Within PET-OMat-S (machine-learned potential), monoclinic In$_{2}$AlP$_{2}$Sb (Cm) is found to have a volume of 27 Å³ per atom.